Within HSE06 hybrid DFT, a Si_As center (site 3 of 3) in trigonal Al5BN3As3 (P3m1) (on 1 of 12 sublattice sites) is found to have a substitutional energy of 1.25 eV.
Within GW (G0W0 from r2SCAN), a neutral Se vacancy in MgIn2Se4 (Fd-3m) (28-atom cell) is found to have a calculated largest eigenvalue gap in the neighborhood of the Fermi level of 1.687 eV and a calculated E_LUMO − E_HOMO of 1.687 eV.
Within DFT (PBEsol), tetragonal Mn3Si4(101) (I4/mmm) (8.5 Å thin film) is found to have an average DOS within approximately ±0.2 eV of the Fermi level of 0.550 states/eV per atom, a spin polarisation in the vicinity of the Fermi level of -3.66 % and a highest spin moment of any atom of 2.793 μ_B.
Within DFT (PBEsol), a Si_i (q = 0) center in monoclinic Ge9Si5 (Cm) (42-atom supercell) is found to have a calculated largest eigenvalue gap in the neighborhood of the Fermi level of 0.385 eV and a calculated E_LUMO − E_HOMO of 0.000 eV.
Pt substituting for W in D019 WIr3 (P63/mmc) (1 in 6) was studied in r2SCAN meta-GGA, where its average DOS within approximately ±0.4 eV of the Fermi level equals 0.670 states/eV per atom.
CsRbScAgF6 (R3) was studied in DFT-LDA, where its average volume per atom equals 16.1 Å^3/atom.
Within r2SCAN meta-GGA, a neutral Al vacancy in GaAlBN3 (P21) (36-atom cell, from the pure elements) is found to have an energy of formation of 8.03 eV.
The (11-20) surface of RaPbTeO6 (P312) (8.3 Å film) was studied in HSE12s, where its calculated VBM–CBM gap equals 3.38 eV.
orthorhombic Al3GaAs3Sb (Amm2) was studied in vdW-DF3-opt2 (remark: doubtful: it includes the strain energy of another functional's geometry), where its formation energy per atom equals -0.34 eV atom⁻¹.
A Ge_C center in 3R graphite (C) (on 1 of 50 sublattice sites) was studied in HSE12s, where its calculated largest eigenvalue gap in the neighborhood of the Fermi level equals 0.380 eV and its calculated E_LUMO − E_HOMO equals 0.380 eV. In the lab, undoped C (phase not stated) shows a band gap of 5.47 eV (indirect).
monoclinic IrPTe (P2_1/c) was studied in DFT (PBEsol) (remark: doubtful), where its ε∞ (isotropic average) equals 18.69 and its directionally averaged long-wavelength refractive index equals 4.324.
Within HSE06 hybrid DFT, monoclinic WSb2S(110) (C2/m) (15.6 Å thin film) is found to have an electron work function of 4.46 eV.
Within MS-B86bl, a (111) thin film of TaH2 (approximately 10 Å thick, with N on the outermost H sites) is found to have an average DOS within approximately ±0.2 eV of the Fermi level of 0.414 states/eV per atom.
Within WC, a sheet of Mo2SeTe3 (P2/m) (2 layers) is found to have an E_vac − E_CBM of 4.08 eV.
A (010) thin film of CuPdCa3 (approximately 8 Å thick, indexed in the ordered unit cell, with Ba on the outermost Ca sites) was studied in HSE03 (remark: doubtful: this k-mesh is coarse for a metal), where its electron work function equals 2.51 eV.
A Mo_Ti center in ilmenite-type TiNiO3 (doped with 12.5% molybdenum) was studied in r2SCAN meta-GGA (remark: not the ground state; doubtful), where its unit-cell parameter a equals 5.030 Å, its unit-cell edge length c equals 13.78 Å, its average nearest-neighbor distance at the 6-coordinate dopant site equals 2.015 Å and its lattice volume change on a per-atom basis equals 0.611 %.
Within TM, rhombohedral Y8PSe4S3 (R-3m) is found to have an average DOS within approximately ±0.4 eV of the Fermi level of 0.388 states/eV per atom.
Within DFT (PBEsol), monoclinic Ag3CdPt (Cm) is found to have an average volume per atom of 16.7 Å^3/atom.
Within r2SCAN meta-GGA, Ca substituting for Sr in SrPtPd2As (C2/m) (1 in 6) is found to have a substitutional energy of 0.04 eV.
Within r2SCAN meta-GGA, W substituting for Sc (next to 3 C) in Sc8C3O (R-3m) (1 in 16) is found to have an average DOS within approximately ±0.4 eV of the Fermi level of 0.596 states/eV per atom.
Bi substituting for Te (next to 4 Zn) in Mg2Zn4Se3Te3 (Cm) (1 in 9) was studied in DFT (PBEsol) (remark: doubtful), where its substitutional energy equals 1.85 eV.
A Co_Al center (6-fold site) in rhombohedral Al7Nb6 (R-3m) (on 1 of 28 sublattice sites) was studied in r2SCAN meta-GGA, where its substitutional energy equals -0.65 eV.
Within r2SCAN+SOC, cubic Ag3HfS4 (P-43m) is found to have an average DOS within approximately ±0.4 eV of the Fermi level of 0.684 states/eV per atom.
Within DFT (PBEsol), orthorhombic TaRb3Se2Po2(110) (Fmm2) (17.0 Å thin film) is found to have an E_vac − E_CBM of 3.23 eV.
An Al_Ag (q = 0) center (14-fold site) in monoclinic Al2Zn3Ag3 (C2/m) (32-atom supercell) was studied in MGGAC, where its average DOS within approximately ±0.4 eV of the Fermi level equals 0.229 states/eV per atom.
monoclinic Sn4Pb4S2TeSe5 (Pm) was studied in r2SCAN meta-GGA, where its Se–neighbour distance averaged over the 6 closest atoms equals 3.065 Å and its Te–neighbour distance averaged over the 6 closest atoms equals 3.176 Å.
Within HISS, trigonal In6P2As3Sb (P3m1) is found to have an average DOS within approximately ±0.4 eV of the Fermi level of 0.350 states/eV per atom.
Within DFT-LDA, ThCr2Si2-type Rh2SrAs2(100) (8.1 Å thin film) is found to have a calculated VBM–CBM gap of 0.00 eV.
Within HSEsol, a P_Si center (site 2 of 6) in trigonal GeSi3C3Sn (P3m1) (doped with 16.7% phosphorus) is found to have an average DOS within approximately ±0.4 eV of the Fermi level of 0.103 states/eV per atom.
monoclinic AlCuCo (P2_1/m) was studied in DFT-LDA, where its average DOS within approximately ±0.4 eV of the Fermi level equals 0.913 states/eV per atom, its spin polarisation in the vicinity of the Fermi level equals -54.48 % and its highest spin moment of any atom equals 1.225 μ_B.
A v_Ge (q = 0) center (site 2 of 2) in monoclinic SnGe2Si3N8 (Pm) (28-atom supercell) was studied in DFT (PBEsol) (remark: doubtful: the moment doesn't fit the electron count, so bands are partly filled on this k-mesh), where its total spin moment ms of the cell equals 3.502 μ_B and its highest spin moment of any atom equals 0.719 μ_B.
A v_S (q = 0) center (site 1 of 4) in trigonal Zr2Hf3S8Te2 (P-3m1) (45-atom supercell) was studied in HSE06+D3(BJ), where its average DOS within approximately ±0.4 eV of the Fermi level equals 0.249 states/eV per atom.